First-principles data

r²SCAN+rVV10 predicts that MnSnS4 (#10) (AFM, alternating (100) planes) has a total magnetic moment per atom of 0.0 μB per atom.
B3LYP gives SO4 (#15) a total magnetic moment per atom of 0.4 μB per atom.